First-principles data

With OFR2, we obtain for PdLa2Si3 in C2, #5 a density of states N(E) averaged over approximately E_F ± 0.4 eV of 0.471 states/eV per atom.